DFT results

At the rev-vdW-DF2 with HSE06 band edges level, a Rh-on-Zr substitution in ordered Hf0.5Zr0.5O2 in P-1, triclinic (ordered alloy, elemental reference states for all atomic chemical potentials) (remark: not checked against measurements) shows a formation energy with Fermi level in mid gap of 9.20 eV and a most stable charge with Fermi level in mid gap of -1 e.

According to r2SCAN with HSE06 band edges, La on Sn's site in Zn2SnO4 in P4122 (with the pure elements as reservoirs) (remark: not checked against measurements) has a formation energy with Fermi level in mid gap of -1.32 eV and a most stable charge with Fermi level in mid gap of -1 e.

According to r2SCAN with HSE06 band edges, Ar in an interstitial position in ordered Mg0.125Zn0.875Se in F-43m, cubic (ordered alloy, elemental reference states for all atomic chemical potentials) (remark: a lower state may be missing; not checked against measurements) has a formation energy with Fermi level in mid gap of 3.60 eV and a most stable charge with Fermi level in mid gap of 0.00 e.

According to HSE06, an As-on-Mg substitution in ordered Mg0.75Cd0.25Te in P-43m, cubic (ordered alloy, elemental reference states for all atomic chemical potentials) (remark: not checked against measurements) has a formation energy with Fermi level in mid gap of 3.48 eV, a most stable charge with Fermi level in mid gap of 1 e, a formation energy with Fermi level at valence band top (charge +1) of 2.10 eV, a formation energy with Fermi level at valence band top (charge 0) of 3.75 eV, a formation energy with Fermi level at valence band top (charge -1) of 5.81 eV and a formation energy with Fermi level at valence band top (charge -2) of 8.54 eV.

At the r2SCAN with HSE06 band edges level, a Gd-on-Ta substitution in Aurivillius-phase SrBi2Ta2O9 in Cmc21, orthorhombic (chemical potentials referenced to the elemental phases) (remark: not converged with the cell's size; the guest's 4f shell is frozen; not checked against measurements) shows a formation energy with Fermi level in mid gap of 2.56 eV and a most stable charge with Fermi level in mid gap of -2 e.

At the rev-vdW-DF2 with HSE06 band edges level, a Rh-on-B substitution in cubic BAs (chemical potentials referenced to the elemental phases) (remark: not checked against measurements) shows a formation energy with Fermi level in mid gap of 2.55 eV and a most stable charge with Fermi level in mid gap of 0.00 e.

According to r2SCAN+rVV10 with HSE06 band edges, Bi on Se's site in cristobalite-like GeSe2 in I-42d (with the pure elements as reservoirs) (remark: not converged with the cell's size; not checked against measurements) has a formation energy with Fermi level in mid gap of 1.25 eV and a most stable charge with Fermi level in mid gap of 0.00 e.

According to HSE06, a S-on-As substitution in ordered AlSb0.75As0.25 in P-43m, cubic (ordered alloy, elemental reference states for all atomic chemical potentials) (remark: not checked against measurements) has a formation energy with Fermi level in mid gap of -0.05 eV, a most stable charge with Fermi level in mid gap of 1 e and a formation energy with Fermi level at valence band top (charge +1) of -0.76 eV.

At the rev-vdW-DF2 with HSE06 band edges level, a B-on-Sb substitution in orthorhombic Sb2S3 (4c site, 6 sulfur neighbours, average distance 2.84 Å, chemical potentials fixed at the pure-element values) (remark: not checked against measurements) shows a formation energy with Fermi level in mid gap of 0.52 eV and a most stable charge with Fermi level in mid gap of 0.00 e.

According to r2SCAN with HSE06 band edges, Fe on Mg's site in MgZnO2 in Pmc21 (an ordered alloy, with the pure elements as reservoirs) (remark: not checked against measurements) has a formation energy with Fermi level in mid gap of 2.07 eV and a most stable charge with Fermi level in mid gap of 1 e.

According to rev-vdW-DF2 with HSE06 band edges, interstitial Li in YAG (Y3Al5O12) in Ia-3d (with the pure elements as reservoirs) (remark: a lower state may be missing; not checked against measurements) has a formation energy with Fermi level in mid gap of 0.04 eV and a most stable charge with Fermi level in mid gap of 1 e.

According to rev-vdW-DF2 with HSE06 band edges, a Sc-on-Cd substitution in cubic CdS in F-43m, cubic (chemical potentials referenced to the elemental phases) (remark: not checked against measurements) has a formation energy with Fermi level in mid gap of -3.01 eV and a most stable charge with Fermi level in mid gap of 1 e.

According to HSE06, Bi on Sb's site in rhombohedral Sb2Te3 in R-3m (with the pure elements as reservoirs) (remark: an unsure finite-size correction; not checked against measurements) has a formation energy with Fermi level in mid gap of -0.31 eV, a most stable charge with Fermi level in mid gap of 0.00 e and a formation energy with Fermi level at valence band top (charge 0) of -0.31 eV.

According to r2SCAN with HSE06 band edges, interstitial B in GaAl3P4 in P-43m (an ordered alloy, in the growth that favours it most, with chemical potentials relative to the elements of -0.2 eV for B) (remark: a lower state may be missing; not checked against measurements) has a formation energy with Fermi level in mid gap of 3.90 eV.

According to r2SCAN with HSE06 band edges, a Pt-on-Be substitution in bromellite (BeO) (chemical potentials referenced to the elemental phases) (remark: not converged with the cell's size; not checked against measurements) has a formation energy with Fermi level in mid gap of 11.09 eV and a most stable charge with Fermi level in mid gap of -1 e.

At the rev-vdW-DF2 with HSE06 band edges level, a vanadium-on-Si substitution in zinc-blende Ge0.5Si0.5 (chemical potentials referenced to the elemental phases) (remark: not checked against measurements) shows a formation energy with Fermi level in mid gap of 2.21 eV and a most stable charge with Fermi level in mid gap of -1 e.

According to r2SCAN with HSE06 band edges, a Te-on-P substitution in ordered Ga0.75Al0.25P in P-43m, cubic (ordered alloy, elemental reference states for all atomic chemical potentials) (remark: not checked against measurements) has a formation energy with Fermi level in mid gap of 0.88 eV and a most stable charge with Fermi level in mid gap of 1 e.

According to r2SCAN with HSE06 band edges, Ta in an interstitial position in rhombohedral BaTiO3 in R3m, rhombohedral (chemical potentials referenced to the elemental phases) (remark: a lower state may be missing; the guest may have taken a host atom's site; not checked against measurements) has a formation energy with Fermi level in mid gap of -0.61 eV and a most stable charge with Fermi level in mid gap of 4 e.

According to r2SCAN with HSE06 band edges, a C-on-Al substitution in ordered In0.5Al0.5P in P-4m2, tetragonal (chemical potentials referenced to the elemental phases) (remark: not checked against measurements) has a formation energy with Fermi level in mid gap of 5.58 eV and a most stable charge with Fermi level in mid gap of 1 e.

At the r2SCAN with HSE06 band edges level, a W-on-In substitution in ordered In0.25Al0.75P in P-43m, cubic (ordered alloy, elemental reference states for all atomic chemical potentials) (remark: not checked against measurements) shows a formation energy with Fermi level in mid gap of 2.70 eV and a most stable charge with Fermi level in mid gap of 1 e.

According to rev-vdW-DF2 with HSE06 band edges, a Pt-on-Zn substitution in zinc-blende ZnSe in F-43m, cubic (chemical potentials referenced to the elemental phases) (remark: not checked against measurements) has a formation energy with Fermi level in mid gap of 2.87 eV and a most stable charge with Fermi level in mid gap of 0.00 e.

According to HSE06, Ar in an interstitial position in c-BP (chemical potentials referenced to the elemental phases) (remark: a lower state may be missing; not checked against measurements) has a formation energy with Fermi level in mid gap of 12.54 eV, a most stable charge with Fermi level in mid gap of 0.00 e, a formation energy with Fermi level at valence band top (charge +1) of 11.82 eV and a formation energy with Fermi level at valence band top (charge 0) of 12.54 eV.

At the r2SCAN+rVV10 with HSE06 band edges level, Ru on Bi's site in rhombohedral Bi2Te3 in R-3m (with the pure elements as reservoirs) (remark: not checked against measurements) shows a formation energy with Fermi level in mid gap of 1.40 eV and a most stable charge with Fermi level in mid gap of -1 e.

According to HSE06, a C-on-Ge substitution in ordered GeSe0.25S0.75 in P-1, triclinic (ordered alloy, Wyckoff site 2i with 2 S and 1 Se neighbors at an average distance of 2.47 Å, chemical potentials of the pure elements) (remark: not checked against measurements) has a formation energy with Fermi level in mid gap of 3.89 eV, a most stable charge with Fermi level in mid gap of 0.00 e, a formation energy with Fermi level at valence band top (charge +2) of 2.81 eV, a formation energy with Fermi level at valence band top (charge +1) of 3.12 eV, a formation energy with Fermi level at valence band top (charge 0) of 3.89 eV and a formation energy with Fermi level at valence band top (charge -1) of 4.95 eV.

According to rev-vdW-DF2 with HSE06 band edges, Al in an interstitial position in BiSbTe3 in P2/m, monoclinic (ordered alloy, elemental reference states for all atomic chemical potentials) (remark: an unsure finite-size correction; a lower state may be missing; not checked against measurements) has a formation energy with Fermi level in mid gap of 0.29 eV and a most stable charge with Fermi level in mid gap of 1 e.

At the rev-vdW-DF2 with HSE06 band edges level, an Ir-on-Cu substitution in Cu2O in Pn-3m, cubic (chemical potentials referenced to the elemental phases) (remark: not checked against measurements) shows a formation energy with Fermi level in mid gap of 2.45 eV and a most stable charge with Fermi level in mid gap of 0.00 e.

At the HSE06 level, a Ta-on-Si substitution in Si2CN4 in Aea2, orthorhombic (chemical potentials referenced to the elemental phases) (remark: a hybrid suits this metal reservoir poorly; not checked against measurements) shows a formation energy with Fermi level in mid gap of 2.07 eV, a most stable charge with Fermi level in mid gap of 1 e, a formation energy with Fermi level at valence band top (charge +1) of -0.82 eV, a formation energy with Fermi level at valence band top (charge 0) of 2.40 eV, a formation energy with Fermi level at valence band top (charge -1) of 6.64 eV and a formation energy with Fermi level at valence band top (charge -2) of 11.06 eV.

According to HSE06, substitutional F in trigonal Te in P3121, trigonal (chemical potentials referenced to the elemental phases) (remark: an unsure finite-size correction; not checked against measurements) has a formation energy with Fermi level in mid gap of -1.54 eV.

According to r2SCAN with HSE06 band edges, Ga on Al's site in InAl3As4 in P-43m (an ordered alloy, with the pure elements as reservoirs) (remark: not checked against measurements) has a formation energy with Fermi level in mid gap of 0.38 eV and a most stable charge with Fermi level in mid gap of 0.00 e.

At the HSE06 level, interstitial Zn in α-quartz GeO2 in P3121 (with the pure elements as reservoirs) (remark: a lower state may be missing; not checked against measurements) shows a formation energy with Fermi level in mid gap of -0.74 eV.

According to rev-vdW-DF2 with HSE06 band edges, a Sn-on-Se substitution in ordered Mg0.25Zn0.75Se in P-43m, cubic (ordered alloy, elemental reference states for all atomic chemical potentials) (remark: not checked against measurements) has a formation energy with Fermi level in mid gap of 3.96 eV and a most stable charge with Fermi level in mid gap of 0.00 e.

According to r2SCAN with HSE06 band edges, a Be-on-Ta substitution in ferroelectric LiTaO3 (chemical potentials referenced to the elemental phases) (remark: not checked against measurements) has a formation energy with Fermi level in mid gap of 6.39 eV and a most stable charge with Fermi level in mid gap of -3 e.